First-principles data

gaseous In(SiMe3)Cl2, name: dichloro(trimethylsilyl)indium; ωB97X-D3(BJ); Hirshfeld charge on the In atom: 0.47 e; Hirshfeld charge on the trimethylsilyl ligand: 0.13 e; Hirshfeld charge on each Cl atom: -0.30 e
clean β-Ga2O3(010), reaction Ga* + CH3SH(g) → Ga(SCH3)* + H* (on O) at a top Ga atom (originally bonded to 3 O), 1.37 nm² cell; ωB97M-V//r²SCAN+rVV10 (remark: not checked against measurements; the surface is metastable, as it has a lower form); reaction energy of the ligand's uptake: -3.24 eV
tetragonal Pt2Si (I4/mmm, No. 139), in tension along [110], other stresses relaxed; r2SCAN meta-GGA; shortest Pt-Pt distance (among the unstrained crystal's neighbours, at the highest stress): 2.79 Å; longest Pt-Pt distance (among the unstrained crystal's neighbours, at the highest stress): 2.94 Å; shortest Pt-Si distance (among the unstrained crystal's neighbours, at the highest stress): 2.48 Å; longest Pt-Si distance (among the unstrained crystal's neighbours, at the highest stress): 2.48 Å
amorphous Si3N4 with 4.3 NH2 and 4.3 NH per nm², reaction N-H* + Ru(cymene)(chd) → N-Ru(cymene)(chd·H)* (Ru(cymene)(chd) = (1,3-cyclohexadiene)(p-cymene)ruthenium) at a full inhibitor layer of acetylacetone (enol) (bound by Hacac + NH2* → C5H7O2* + NH3; 3.4 per nm²), less one molecule per cell,, 1.16 nm² cell; rev-vdW-DF2//r²SCAN+rVV10 (remark: not checked against measurements; a higher saddle may lie on the way; a spectator ligand has slipped on or left its metal; crowded by its periodic images; from a constrained structure, not a true saddle; its edge-sharing tetrahedra may be unusually reactive; one patch of a glass that a learned potential made; the slab has a lower form); activation barrier (from the adsorbed state): 4.87 eV
the fourth transition state in the aqueous cleavage of the Si-N bond of Si(NH2)3-N(SiH3)2 (a cluster model of silicon nitride) by water (helped by H3PO4), 3 further explicit waters, etchant at 1 mol/L, associative path; at this point: Si-O forms and H transfer; B3LYP-D4/C-PCM; Si-N distance (bond to the leaving group): 1.728 Å; magnitude of the imaginary frequency: 43 cm-1; Si-O distance (forming bond): 3.106 Å; angle between the forming bond and the bond to the leaving group: 173 degrees
diamond cubic Si, complex formed by a substitutional gallium dopant and the carbon interstitial (Ga(Si)–C(i)), net spin 1 μB at charge 0 and 0 μB at charge -1, in a metastable form at charge 0; HISS (remark: such barriers missed their lab check, and real ones can be far lower); classical capture barrier from the configuration-coordinate curves (electron capture at charge 0): 0.30 eV; Marcus capture barrier (electron capture at charge 0): 0.28 eV; Marcus capture barrier (hole capture at charge -1): 1.03 eV
aqueous cleavage of the Si-H bond of Si(SiH3)(CH3)(OH)-H (a cluster model of silicon with carbon) by OH⁻, 3 further explicit waters, etchant at 1 mol/L, associative path; ωB97M-V/SMD//B3LYP-D4 (remark: this method missed its lab check); Gibbs energy of the reactant complex relative to the separated reactants (25 °C): -6.7 kJ/mol; Gibbs energy of the first transition state relative to the separated reactants (Si-O forms, 25 °C): 44.3 kJ/mol; Gibbs energy of the intermediate relative to the separated reactants (adduct, 25 °C): 26.9 kJ/mol; Gibbs energy of the second transition state relative to the separated reactants (Si-H breaks and 2 H transfers, 25 °C): 46.9 kJ/mol; Gibbs energy of the product complex relative to the separated reactants (25 °C): -83.9 kJ/mol
amorphous mixed oxide of indium, gallium and zinc in the atomic proportions 5:1:3, In atom (bonded to 6 O at 2.13 to 2.27 Å) (the higher in coupling of 2 such), defect-free, quenched sample 2; r2SCAN meta-GGA (remark: such values missed their lab check, which had only other elements; a learned potential made the glass); quadrupole coupling C_Q of ¹¹⁵In: 124 MHz; field-gradient asymmetry η: 0.82
RhAl (Pm-3m), slip by 1/2[1-11] on (110), under 2% tensile biaxial strain in the plane; LDA on r²SCAN geometries (remark: not checked against measurements); fault energy after the whole slip (relaxed only along the normal): 1461 mJ/m²
amorphous indium gallium oxide with an atomic In:Ga ratio of 1:5, O atom (bonded to 3 Ga at 1.86 to 1.91 Å), defect-free, quenched sample 1; r2SCAN meta-GGA (remark: such values missed their lab check; a learned potential made the glass); quadrupole coupling C_Q of ¹⁷O: 4.53 MHz; field-gradient asymmetry η: 0.49
gas-phase dissociation InCl2(OEt) → InCl2 + OEt; r²SCAN-D4//ωB97X-D3(BJ) (remark: not checked against measurements; a structure keeps a stray imaginary mode); bond dissociation energy at 0 K: 2.65 eV
H2O adsorbed on Al-terminated Al3Ta(110); detailed balance with unit sticking on RPBE//rev-vdW-DF2 (remark: the same calculation in rev-vdW-DF2 missed its lab check on binding energies); log10 of the desorption rate constant in s⁻¹ (200 °C): 13.0; log10 of the desorption rate constant in s⁻¹ (300 °C): 13.3; log10 of the desorption rate constant in s⁻¹ (400 °C): 13.5
ZnO(0001) (wurtzite, hydroxylated, 5.6 bridging OH/nm²), O atom (in HOZn; bonded to H and Zn, and to Zn of the surface; accepting an H bond from O) of the adsorbed product of the step O-ZnEt* + H2O → O-Zn(OH)* + C2H6 (earlier: ZnEt2 binds at O-H and loses Et as C2H6), coverage 0.92 per nm²; r²SCAN ΔSCF on r²SCAN+rVV10 geometries (remark: its lab check passed, but had no case like this; the slab has an unscreened polarization field; the product may have lower forms); final-state (screening) part of the O 1s shift (relative to the substrate's own line): 1.10 eV
Si cluster model SiH(SiH3)(OH)-SiH3 undergoing Si-Si oxidation by aqueous peroxyacetic acid, 3 further explicit waters, etchant at 1 mol/L, multistep oxidation; PBE0-D3(BJ)/SMD//B3LYP-D4 (remark: this method missed its lab check; in ωB97M-V/SMD it lies below a neighboring minimum, so is no barrier from that side); Gibbs energy of the first transition state relative to the separated reactants (Si-O forms and 2 H transfers, 25 °C): 68.1 kJ/mol
electron-induced loss of a singly charged hydrogen cation from gas-phase GeH3(NCO) leaving neutral GeH2(NCO) and 2 free electrons; PBE0-D3(BJ)//ωB97X-D3(BJ) (remark: not checked against measurements); thermochemical threshold energy at 0 K: 17.02 eV
CN adlayer on Si-terminated NbSi2(10-12), 1.53 nm² cell; RPBE//rev-vdW-DF2 (remark: not checked against measurements; the surface itself rearranges); mean formation energy per adsorbate (10.4 per nm², against CH4(g), NH3(g) and H2(g)): 2.98 eV
α-cristobalite SiO2(101) with 4.9 ≡Si-OH per nm² (one OH per surface Si bearing it), etch step (*O)3Si(OH) + HF(g) → (*O)2SiF(OH) + *OH (HF breaking the Si-O back bond), 1.63 nm² cell; RPBE//r²SCAN+rVV10 (remark: r2SCAN+rVV10 missed its lab check on barriers; a higher saddle may lie on the way); activation barrier (from the adsorbed state): 1.36 eV; transition-state energy (relative to the separated reactants): 0.96 eV; reverse barrier: 0.26 eV
amorphous mixed oxide of indium, gallium and zinc in the atomic proportions 1:2:1, O atom (bonded to 1 In, 1 Ga and 1 Zn at 1.83 to 2.07 Å), defect-free, quenched sample 1; r2SCAN meta-GGA (remark: such values missed their lab check; a learned potential made the glass); quadrupole coupling C_Q of ¹⁷O: 4.40 MHz; field-gradient asymmetry η: 0.73
gas-phase oxidative addition Ru(dmbd)(CO)2 + CH3OH → RuH(CH3O)(dmbd)(CO)2, dmbd: 2,3-dimethylbutadiene; ωB97X-D3(BJ); Hirshfeld charge on the Ru in the first reactant: 0.30 e; O-H distance (reacting bond in the second reactant): 0.96 Å; O-H Mayer bond order (reacting bond in the second reactant): 0.98; Hirshfeld charge on the O in the second reactant: -0.26 e
cubic GaAs (F-43m, No. 216), V_As at the Ga core of the 90° Shockley partial dislocation, Burgers vector 1/6⟨112⟩, line along ⟨110⟩, glide plane (111), core structure: glide set, with the double-period reconstruction, one defect per 16.0 Å of line; r2SCAN meta-GGA (remark: this method missed its lab check in Si); binding energy to the dislocation (positive if they attract, charge 0): 1.56 eV
bixbyite In2O3 (Ia-3), Mn on In's site, in its lowest form at each charge; DD-r²SCAN (remark: the supercell may bias an open shell's anisotropy; not checked against measurements); lowest principal value of the elastic dipole (positive if it expands the crystal) (charge 0): -10.4 eV; middle principal value of the elastic dipole (positive if it expands the crystal) (charge 0): -6.4 eV; highest principal value of the elastic dipole (positive if it expands the crystal) (charge 0): -2.9 eV
Pt adatom on free-standing 1L 1H-MoSe2 with a V_Mo + 3V_Se defect complex of adjacent sites, cut from the upper face, where it lands from above, in a periodic sheet of 77 atoms; r²SCAN+rVV10; highest filled level relative to the vacuum (on the atom's side): -5.36 eV; lowest empty level relative to the vacuum (on the atom's side): -4.91 eV
cubic Al3Sc (Pm-3m, No. 221), copper impurity atoms dissolved, rich limits set by the pure elements or spontaneous vacancies, ignoring other compounds; PBEsol on r²SCAN geometries (remark: the same calculation in r2SCAN missed its lab check); equilibrium activation energy of diffusion by Al vacancies, from its most stable site (Al-rich): 2.76 eV; equilibrium activation energy of diffusion by Al vacancies, from its most stable site (Sc-rich): 2.13 eV
isolated Li⁰–I⁰ atom pair, lowest electronic state found; scalar-relativistic r²SCAN; highest occupied orbital energy (0.8 Å apart): -5.25 eV; highest occupied orbital energy (0.9 Å apart): -5.08 eV; highest occupied orbital energy (1 Å apart): -4.96 eV; highest occupied orbital energy (1.1 Å apart): -4.89 eV; highest occupied orbital energy (1.2 Å apart): -4.94 eV; highest occupied orbital energy (1.3 Å apart): -5.14 eV
amorphous InGaZnO4 of low density (5.53 g/cm³), O atom (neighbours Ga at 1.92 Å (which has 3 O), Zn at 1.99 Å (4 O), Zn at 2.13 Å (4 O), In at 2.25 Å (4 O); 2.93 Å from the defect) at an O vacancy holding one H (charge 0; as H on metal; the missing O was bonded to 2 In and 1 Ga; nearest metals Ga at 1.7 Å, In at 2.6 Å, Ga at 2.9 Å, Zn at 3.2 Å and Ga at 3.5 Å); LAK on r²SCAN geometries (remark: not checked against measurements; a learned potential made the glass; it may ionize in a larger cell; this form is never the stable one in HSE06); isotropic ¹⁷O hyperfine coupling: -110 MHz; principal ¹⁷O hyperfine value (smallest in size): -100 MHz; principal ¹⁷O hyperfine value (middle in size): -100 MHz; principal ¹⁷O hyperfine value (largest in size): -131 MHz
bare TiN(100), surface Ti atom (bonded to 5 N, and to O of the adsorbate; 0.2 Å above the adsorbate-free surface's top heavy atom) beside intact adsorbed butanal, coverage 0.86 per nm²; r²SCAN+rVV10; shortest bond length Ti-N: 2.13 Å; longest bond length Ti-N: 2.30 Å; bond length Ti-O (to the adsorbate): 1.83 Å
hydrogen-terminated 4H-SiC(0001) surface with one H bonded to each topmost Si, (dimethylamino)trimethylsilane adsorbed, 0.98 nm² cell; transition-state theory on HSE06-D3(BJ)//r²SCAN+rVV10 (remark: not checked against measurements; on the hexagonally stacked one of this polytype's two terraces); log10 of the rate constant of molecular desorption in s⁻¹ (150 °C): 11.2; log10 of the rate constant of molecular desorption in s⁻¹ (250 °C): 12.2; log10 of the rate constant of molecular desorption in s⁻¹ (350 °C): 12.9
outward diffusion of H at the Rh(100) surface, 1.7 H atoms/nm², from its most stable site 2.15 to 4.3 Å deep to that up to 2.15 Å deep; RPBE on rescaled rev-vdW-DF2 geometries; overall barrier (without zero-point energy): 0.43 eV
water attack facilitated by H3PO4(aq) on the SiN_x model cluster Si(NHSiH3)2(OH)-NHSiH3 with rupture of the Si–N bond, 3 further explicit waters, etchant at 1 mol/L, associative path; LC-ωPBE-D3(BJ)/SMD//B3LYP-D4 (remark: this method missed its lab check; the vibrations don't confirm a saddle); Gibbs energy of the fifth transition state relative to the separated reactants (Si-O breaks, 25 °C): 43.9 kJ/mol
amorphous mixed oxide of indium, gallium and zinc in the atomic proportions 2:3:1, O atom (bonded to 2 In and 2 Ga at 1.89 to 2.40 Å), defect-free, quenched sample 1; LAK on r²SCAN geometries (remark: such values missed their lab check; a learned potential made the glass); quadrupole coupling C_Q of ¹⁷O: -3.52 MHz
free-standing (111) slab of polar orthorhombic (Pca21) Hf0.5Zr0.5O2 with 5 cation layers, polar axis c, Hf and Zr in alternate planes, with 1 × (O replaced by 2 Cl) on each face per 45 Å² cell; PBEsol on r²SCAN+rVV10 geometries (remark: not checked against measurements); energy of the crystal that it was cut from relative to the bulk monoclinic (P21/c) phase: 55.2 meV per cation
the reaction SiH2I2* → SiHI2* + H* on Si-terminated C49-TiSi2(021) (axes a < c < b); RPBE//rev-vdW-DF2 (remark: it probably has a faster way to split; the saddle is mainly another motion than the bond's breaking; further bonds break past the saddle; the reactant is unbound in this method, so this means little); activation barrier from the adsorbed reactant: 0.40 eV